{"compound": "interstitial H in amorphous In-Ti-O with an In/Ti atomic ratio of 5/1", "system": "site mean", "method": "hybrid DFT (HSE06)", "remark": "a learned potential made the glass; probably too shallow; leaves out levels buried in the valence band, so may be too shallow", "E_KS − E_CBM for the occupied H level, q = -1 [eV]": -2.25}